Calculated properties

r2SCAN+rVV10 run on MgSn2Sb2 [R-3m] finished: density = 5.97 g/cm^3, decomposition energy (negative if stable) = 28 meV/atom, cohesive energy (E_coh) = 3.01 eV/atom, density of states at the Fermi level = 0.19 per eV per atom